Computed values

- amorphous InGaZnO4 (cooled at 3 K/ps), Ga atom (bonded to 4 O; 3.67 Å from the defect) at interstitial H (charge +1; as a hydroxyl; nearest metals In at 2.5 Å, In at 2.7 Å, In at 2.7 Å, Zn at 2.7 Å and Ga at 2.7 Å): LAK on r²SCAN geometries (remark: such values missed their lab check; a learned potential made the glass) quadrupole coupling C_Q of ⁷¹Ga 26.9 MHz